{"formula": "amorphous indium gallium zinc oxide with an atomic ratio of In:Ga:Zn = 5:1:6", "case": "Zn atom (bonded to 4 O at 1.91 to 2.12 Å), pristine structure from quench run 7", "xc": "DFT (r2SCAN)", "remark": "such values missed their lab check; a learned potential made the glass", "quadrupole coupling C_Q of ⁶⁷Zn [MHz]": 42.2, "field-gradient asymmetry η": 0.74}
{"formula": "amorphous indium gallium zinc oxide with an atomic ratio of In:Ga:Zn = 1:3:6", "case": "O atom (bonded to 2 Ga and 2 Zn; 3.07 Å from the defect) at an O vacancy holding one H (charge -1; as H on metal; the missing O was bonded to 2 Ga and 1 Zn; nearest metals Ga at 1.7 Å, Zn at 1.9 Å, Ga at 2.5 Å, Zn at 3.2 Å and Ga at 3.3 Å)", "xc": "DFT (r2SCAN)", "remark": "not checked against measurements; a learned potential made the glass; it may ionize in a larger cell; metals trap two of the electrons, and in HSE06 such forms are almost never as stable as charge +1; without the cell's charged background, about 0.2 eV higher per unit of positive charge; with the core hole its sign may differ", "initial-state O 1s binding-energy shift (relative to its element's mean in the defect-free film) [eV]": 1.04, "initial-state O 1s binding-energy shift (relative to the same atom without the defect) [eV]": -0.11}
{"formula": "zinc-blende GaP", "sg": "F-43m", "case": "Ga on P's site, charge 0, spin 1, about C3v symmetry, nucleus: P with 4 Ga at 2.33 to 2.36 Å, 4.0 Å from the atom with the most spin, mean of 3 alike", "xc": "hybrid DFT (HSE06)", "remark": "the ground state is unsure; the isotropic part lacks core polarization", "isotropic ³¹P hyperfine coupling a [MHz]": 6.27, "axial ³¹P hyperfine coupling b (A∥ = a + 2b) [MHz]": 4.44}
{"formula": "rutile O2Ti", "sg": "P42/mnm", "case": "substitutional vanadium on the titanium site, charge 0, spin 1/2, about C2v symmetry, nucleus: V with 6 O at 1.73 to 2.16 Å, part of the defect and with the most spin", "xc": "r2SCAN on HSE06 geometries", "remark": "not checked against measurements; its structure isn't quite that of the measured centre", "quadrupole coupling eQVzz/h of ⁵¹V [MHz]": -6.64}